Simulation summary

We ran PBEsol+D3 on In3Al2GaN6 (Cm) and found that its conduction-band effective mass is 0.12 m₀. We ran PBEsol on pyrite-type SiP2 (Pa-3) and found that its mean density of states in a window of roughly ±0.4 eV centred on EF is 0.136 states/eV per atom. When a sheet of Ga2SeS (P3m1) (2 layers) is calculated with HSE06@PBE (remark: doubtful), the electron affinity (EA) is 3.92 eV. When a 2D slab of TaMoS4 (Cm) (2 monolayers) is calculated with PBE+D3(BJ), the mean density of states in a window of roughly ±0.2 eV centred on EF is 0.473 states/eV per atom. We ran PBEsol on a B_C center in TaWCN (Pmm2) (sublattice concentration 1/8) and found that its lattice parameter along the a axis is 2.852 Å, its lattice parameter b is 2.928 Å, its c lattice constant is 5.060 Å, its average bond length at the dopant site (6 nearest neighbors) is 2.224 Å and its ΔV/V (per-atom volumes) is 0.564 %. When Ba4Sn2TiRuO12 (I4/mmm) is calculated with MACE-MPA-0 (machine-learned potential), the V/N is 14.0 Å³ per atom. We ran PBE on CoNiSi4(100) (C2/m) (thickness t = 12.3 Å) and found that its mean density of states in a window of roughly ±0.2 eV centred on EF is 0.254 states/eV per atom. We ran HSE06@PBE on BGaAlP3(010) (Imm2) (thickness t = 7.2 Å) and found that its electron affinity (EA) is 4.45 eV.